crystal	system	theory	remark	result
SiH3 on acac-precovered Ir(111) (1.9 acac/nm²)	1.61 nm² cell, acac: acetylacetonate	RPBE//rev-vdW-DF2	the same calculation in rev-vdW-DF2 missed its lab check on clean surfaces; a bond is so stretched that an adsorbate may be little more than its pieces	formation energy w.r.t. SiH4(g) + H2(g) -1.24 eV
O-O dimer formed by self-trapped holes (peroxide, defect charge +2) in a-InGaZnO4	on atoms within a few Å of an O site at the top of the valence band, originally bonded to Zn at 1.91 Å, In at 2.04 Å, In at 2.10 Å, Fermi level at the conduction band minimum, against the perfect film	DD-PBE0	a learned potential made the glass; not checked against measurements, and a related check on crystals missed; one site in one model	E_f (q = +2) 3.94 eV
Si-terminated hexagonal MoSi2(10-11) with adsorbed CH3CH2CH2CH	-	optB88-vdW//rev-vdW-DF2	the same calculation in rev-vdW-DF2 missed its lab check	formation energy w.r.t. CH4(g) + H2(g) 2.07 eV
C(CHCH2)CCHCHCH ring adsorbed on Ru(10-15)	-	optB88-vdW//rev-vdW-DF2	the same calculation in rev-vdW-DF2 missed its lab check	formation energy w.r.t. CH4(g) + H2(g) 5.29 eV
O-site Cl in amorphous In-Ga mixed oxide ([In]:[Ga] = 1:2)	at an O site originally bonded to Ga at 1.83 Å, In at 2.06 Å, In at 2.15 Å, Fermi level at the conduction band minimum, against ½Cl2 and ½O2	DFT-HSE06	a learned potential made the glass; not checked against measurements; one site in one model	E_f (q = +1) 2.29 eV; E_f (q = -1) 3.00 eV
CH3CH(CH3)O adsorbed on Mo(110)	-	r2SCAN+rVV10//rev-vdW-DF2	the same calculation in rev-vdW-DF2 missed its lab check	formation energy taking CH4(g), H2O(g) and H2(g) as reference states 0.29 eV
O-site N in amorphous In-Zn mixed oxide ([In]:[Zn] = 5:1)	at an O site originally bonded to In at 2.09 Å, In at 2.10 Å, In at 2.16 Å, Fermi level at the conduction band minimum, against ½N2 and ½O2	DFT-HSE06	a learned potential made the glass; not checked against measurements, and a related check on crystals missed; a single hole may be bound too weakly; one site in one model; may include the glass's own relaxation	E_f (q = 0) 5.02 eV
atomic oxygen adsorbed on the Rh(211) surface at a cyclopentadienyl precoverage of 1.7 nm⁻²	1.78 nm² cell	r2SCAN+rVV10//rev-vdW-DF2	the same calculation in rev-vdW-DF2 missed its lab check on clean surfaces; the search may have missed a lower arrangement of the layer; the slab's lower magnetic state isn't used	formation energy w.r.t. H2O(g) + H2(g) 0.03 eV
O-site N in amorphous In-Zn mixed oxide ([In]:[Zn] = 2:1)	at an O site originally bonded to In at 2.11 Å, In at 2.14 Å, In at 2.16 Å, Zn at 2.39 Å, Fermi level at the conduction band minimum, against ½N2 and ½O2	HISS	a learned potential made the glass; not checked against measurements, and a related check on crystals missed; one site in one model	E_f (q = +1) 5.72 eV; E_f (q = -1) 4.81 eV
Mo(H2O)N/β-Mo2N(001) (mixed Mo/N termination)	-	RPBE//rev-vdW-DF2	the same calculation in rev-vdW-DF2 missed its lab check	formation energy w.r.t. Mo(s) + NH3(g) + H2O(g) + H2(g) 1.04 eV
atomic Si adsorbed on Si-terminated MnP-type RhSi(011) (axes b < a < c)	-	RPBE//rev-vdW-DF2	the same calculation in rev-vdW-DF2 missed its lab check	formation energy w.r.t. SiH4(g) + H2(g) -0.36 eV
Al(CH3CH(CH2)CH3)3Cl adsorbed on the Al/Co-terminated CoAl(110) surface	-	r2SCAN+rVV10//rev-vdW-DF2	the same calculation in rev-vdW-DF2 missed its lab check; the slab's lower magnetic state isn't used	formation energy w.r.t. Al(s) + CH4(g) + HCl(g) + H2(g) 5.62 eV